DFT results

Calculations on Hf5SiN8 (No. 216) with PET-OMat-S (machine-learned potential) yield a VRH shear modulus G of 91.35 GPa, a polycrystalline Young's modulus (Hill) of 239.9 GPa, a C11 of 332.0 GPa, a C12 of 154.8 GPa, a C44 of 93.23 GPa and a Poisson's ratio (Voigt–Reuss–Hill average) of 0.313. Calculations on Ga2Al2PAs3 (Cm) (-2% uniaxial strain along [100]) with GFN1-xTB (tight binding) yield a strain-induced change in total energy of 2.799 meV/atom and an axial stress under uniaxial loading (tensile positive) of -2.006 GPa. With PBE0, we obtain for WSiGe (P3212) (+0.75% uniaxial strain along [0001]) a computed energy band gap of 1.04 eV. Calculations on ordered Sn0.5Ge0.5 (No. 156) with GFN1-xTB (tight binding) yield a K_0 of 59 GPa.